Calculated properties

compound  symmetry  system  theory  atomic volume [Å3/atom]
SrCa$_{2}$Al  P4/mmm  -  GGA-PBEsol  35.1
Th$_{2}$NAsO  P3m1  +1.5% biaxial strain in the (0001) plane  SCAN+rVV10  20.1
SrAgZn$_{2}$Ga  Imm2  -  r²SCAN  21.0
InGa$_{5}$ScP$_{7}$  R3m  -  SG4  21.4
MgSe$_{2}$  C2/m  -  GGA-PBEsol  24.2
A15 V3Ga  Pm-3n  -  mBEEF  13.3
MnZn$_{3}$O$_{4}$  P$\bar{4}$3m  -  r²SCAN+rVV10  12.0
Sc3GeSe2  Immm  -1.5% uniaxial strain along [100]  HSE  20.3